## IrRh4Al5 (P4/mmm)
SevenNet-l3i5 (machine-learned potential) results
bulk modulus: 204 GPa

## rhombohedral Sc2Cu3Ga (R-3m, no. 166), Ga-site Cd, 1 in 4
SevenNet-l3i5 (machine-learned potential) results
substitution energy: 0.95 eV

## CaZnSi2O6 clinopyroxene, Si-site Sb, 1 in 8
r²SCAN results
calculated gap between filled and empty levels: 0.832 eV

## orthorhombic Ti5Ru6As(001) slab (Immm, no. 71), 6.4 Å film
r²SCAN results
surface energy: 2.88 J/m²

## monoclinic Tl2HgBr4(100) slab (C2/m, no. 12), 11.8 Å film
HSE06 results
mean distance to the nearest neighbour: 2.842 Å
distance between the film's outermost nuclei: 11.05 Å
shortest distance between two atoms: 2.540 Å

## orthorhombic GeS (germanium monosulfide) (Amm2, no. 38), Ge-site Sb (4-fold site), 1 in 12
rVV10 results
density of states within about 0.4 eV of the Fermi level: 0.163 states/eV per atom

## monoclinic ScSbO4 (P2_1/c, no. 14)
PBEsol results
mean electron mass: 0.45 electron masses

## hexagonal Ti3Ir2Zn3(10-10) slab (P-62m, no. 189), 6.0 Å film
r²SCAN results
density of states within about 0.2 eV of the Fermi level: 0.727 states/eV per atom

## monoclinic Pb3S2Se(010) slab (P2_1/m, no. 11), 8.4 Å film
PBEsol results
ionization potential: 4.63 eV

## hexagonal SrGa5(11-20) slab (P6/mmm, no. 191), 11.4 Å film
r²SCAN results
mean distance to the nearest neighbour: 2.762 Å
distance between the film's outermost nuclei: 8.915 Å
shortest distance between two atoms: 2.586 Å

## RbKNaReO4 (I-4)
SCAN+rVV10 results
remark: doubtful
hole mass (harmonic mean over directions): 6.968 m_e

## CdZnGeO4 (Cmcm), neutral O vacancy (4-fold site), 28-atom cell
r²SCAN0 results
calculated widest gap near the Fermi level: 3.312 eV
calculated gap between filled and empty levels: 3.312 eV

## ScBi2SbTe6 (Pm), sheet, 1 layer
rVV10 results
cleavage energy: 0.40 J/m²

## Ag2BrI (P63mc), sheet, 2 layers
PBE0@PBE results
remark: doubtful
electron affinity: 4.16 eV

## MgCu2O4 (Imma)
r²SCAN+D3(BJ)-ATM results
remark: doubtful
density of states within about 0.4 eV of the Fermi level: 0.462 states/eV per atom
largest spin moment on one atom: 0.677 μB

## orthorhombic HgZnTe2 (C222, no. 21), neutral Te monovacancy (site 2 of 2), 24-atom cell, from the pure elements
PBEsol results
remark: doubtful: it relaxed to a cell whose proportions differ from the given one's by over 8%
defect formation energy: 1.94 eV

## hexagonal TiPo (P6_3/mmc, no. 194), Ti-site Hf, 12.5% Hf
r²SCAN results
density of states within about 0.4 eV of the Fermi level: 0.881 states/eV per atom

## Lu5Sn3O (Fmmm)
rev-vdW-DF2 results
density of states within about 0.4 eV of the Fermi level: 0.583 states/eV per atom

## SnSb2Te4 (R-3m), Y substituting for Sb, 1 in 8
HSE06 results
calculated widest gap near the Fermi level: 0.875 eV
calculated gap between filled and empty levels: 0.875 eV

## TiAg4 (Immm)
r²SCAN results
density of states within about 0.4 eV of the Fermi level: 0.537 states/eV per atom
shear modulus (Hill average): 37.77 GPa
Young's modulus (Hill average): 102.0 GPa
Poisson's ratio (Hill average): 0.350
longitudinal speed of sound in a polycrystal: 4.180 km/s
transverse speed of sound in a polycrystal: 2.006 km/s

## tetragonal TaRu2Ge(100) slab (I4/mmm, no. 139), 6.2 Å film
HSE06 results
remark: doubtful: it includes the strain energy of another functional's geometry
surface energy: 2.64 J/m²

## tetragonal RuSn2 (I4/mcm, no. 140), Sn-site Ti, 1 in 16
PBEsol results
density of states within about 0.4 eV of the Fermi level: 0.644 states/eV per atom

## hexagonal Ca2Pd6As3 (P-62m, no. 189)
PBEsol results
elastic constant C33: 175.5 GPa
elastic constant C44: 36.18 GPa
Poisson's ratio (Hill average): 0.355
longitudinal speed of sound in a polycrystal: 4.505 km/s
transverse speed of sound in a polycrystal: 2.134 km/s
elastic Debye temperature: 272.7 K

## trigonal Sc3In2AlN6 (P-3m1, no. 164), neutral Al on the Sc site (site 1 of 2), 36-atom cell
r²SCAN results
mean outward shift of the defect site's first shell of neighbours: -0.108 Å
largest shift of a host atom: 0.121 Å